First-principles data

non-crystalline InGaZnO4 formed by cooling at 3 kelvin per picosecond, O atom (bonded to 1 In and 3 Zn; 3.44 Å from the defect) at interstitial H (charge -1; as a hydroxyl; nearest metals Ga at 2.4 Å, In at 2.4 Å, Zn at 2.4 Å, In at 2.7 Å and Ga at 3.4 Å)
functional: HSE06 on r2SCAN geometries
remark: such values missed their lab check; a learned potential made the glass; metals trap two of the electrons, and in HSE06 such forms are almost never as stable as charge +1; includes a lasting rearrangement of the glass
¹⁷O quadrupolar coupling constant C_Q: 2.46 MHz